First-principles data

| compound | space group | system | experiment | theory | remark | E_form [eV atom⁻¹] |
|---|---|---|---|---|---|---|
| tetragonal Sb2TaOsO8 | I-4, tetragonal | - | - | SevenNet-0 (machine-learned potential) | - | -1.51 |
| Sc2TaVO8 | I-4 | - | - | r2SCAN+rVV10 | - | -3.33 |
| cubic ThY | Pm-3m, cubic | - | - | PBEsol | - | 0.15 |
| rhombohedral scandium aluminate | R3, rhombohedral | R3 order with 71% unlike pairs | - | SevenNet-l3i5+D3(BJ) (machine-learned potential) | - | -3.29 |
| trigonal ScAlN2 | P3m1, trigonal | - | - | PET-OMat-S (machine-learned potential) | - | -1.49 |
| wurtzite ZnSe | P63mc | - | ZnSe (cubic, F-43m): formation enthalpy -168 kJ/mol | SevenNet-l3i5 (machine-learned potential) | - | -0.71 |
| cubic LaAlO3 | Pm-3m | - | La2Al2O6 (R-3c): formation enthalpy -3588 kJ/mol (298 K) | WC | doubtful: it includes the strain energy of another functional's geometry | -3.39 |
| hexagonal HfTa3N4 | P-6m2, hexagonal | - | - | MACE-MPA-0 (machine-learned potential) | - | -1.28 |
| SiPb | P63mc | - | - | vdW-DF | - | 0.48 |
| AlNbC2 | P63mc | - | - | r2SCAN | - | -0.12 |
| rhombohedral ZrSi4C3Ge2 | R3m, rhombohedral | - | - | rev-vdW-DF2 | - | 0.04 |
| cubic BaSnSO6 | F-43m, cubic | - | - | PBEsol | - | -1.29 |
| GaAl4Sb5 | Imm2 | - | - | PET-MAD-S 1.6+D3(BJ) (machine-learned potential) | - | -0.22 |
| tetragonal ReMoO6 | P4/mnc, tetragonal | - | - | PBE | doubtful: it includes the strain energy of another functional's geometry | -1.75 |
| Cd2SeTe | P3m1 | - | - | PBE | doubtful: it includes the strain energy of another functional's geometry | -0.48 |
| rhombohedral Cd2Zn3Te5 | R3m, rhombohedral | - | - | rSCAN | doubtful: it includes the strain energy of another functional's geometry | -0.53 |
| tetragonal PdCoSi2 | P4mm, tetragonal | - | - | SevenNet-0 (machine-learned potential) | doubtful: it relaxed to a cell whose proportions differ from the given one's by over 8% | -0.48 |
| cristobalite-type BPO4 | I-4 | - | - | PBE | - | -2.32 |
| hexagonal MoCrS4 | P-6m2, hexagonal | - | - | rVV10 | - | -0.85 |
| KMgNiF6 | Imma | - | - | PBE+U | - | -2.85 |
| rhombohedral MgTeO | R3, rhombohedral | - | - | PBE | - | -1.21 |
| orthorhombic Ba2LaAg3O7 | Pmmm, orthorhombic | - | - | PBEsol | - | -1.65 |
| rhombohedral Mg4PbSi | R3m, rhombohedral | - | - | PBEsol | - | 0.03 |
| orthorhombic KTiZr2O6 | Amm2, orthorhombic | - | - | PBEsol | doubtful | -2.89 |
| orthorhombic BaHfGe2O7 | Imma, orthorhombic | - | - | SevenNet-l3i5+D3(BJ) (machine-learned potential) | - | -2.35 |
| CdHg7S6Te2 | P3m1 | - | - | r2SCAN | doubtful: it includes the strain energy of another functional's geometry | -0.28 |
| α-quartz SiO2 | P3221 | - | formation enthalpy -910.7 kJ/mol (alpha quartz, single crystal, 298.15 K) | PBE | - | -2.69 |
| GaScO3 | C2/m | - | - | PBE | - | -2.71 |
| monoclinic BiFe7O12 | Cm, monoclinic | - | - | PBE+U | - | -1.60 |
| cubic NiPtAgAl | F-43m, cubic | - | - | r2SCAN | - | -0.32 |
| KCuO | P4/mmm | - | - | LDA | doubtful: it includes the strain energy of another functional's geometry | -0.98 |
| CuNiF4 | Cmmm | - | - | PBE | - | -1.56 |